Simulation summary

Within PBE+D3(BJ), monoclinic Hf3S4Se2 (#12) is found to have a mean interlayer distance of 5.899 Å.